Computed values

Calculations on Al on Ga's site next to Mn on Ga's site in wurtzite GaN (space group P63mc) (charge +1, spin 3/2, about C1 symmetry, nucleus: Ga with 4 N at 1.93 to 1.95 Å, 3.24 Å from the atom with the most spin) with hybrid DFT (HSE06) (remark: the isotropic part lacks core polarization) yield a principal value of A(⁶⁹Ga) closest to zero of 19.9 MHz, a ⁶⁹Ga principal hyperfine coupling constant (second largest in magnitude) of 20.8 MHz and a largest-magnitude principal value of the ⁶⁹Ga hyperfine tensor of 25.8 MHz.

Calculations on Ca on Ga's site next to a vacancy of O in beta-Ga2O3 (space group C2/m) (charge +3, spin 1, on the Ga site with 4 O at a mean 1.84 Å and the O site with 3 Ga at a mean 1.91 Å, about C1 symmetry, nucleus: Ga with 4 O at 1.82 to 1.86 Å, 3.38 Å from the atom with the most spin) with hybrid DFT (HSE06) (remark: the isotropic part lacks core polarization) yield a principal value of A(⁶⁹Ga) closest to zero of -6.85 MHz, a ⁶⁹Ga principal hyperfine coupling constant (second largest in magnitude) of -7.54 MHz and a largest-magnitude principal value of the ⁶⁹Ga hyperfine tensor of -7.65 MHz.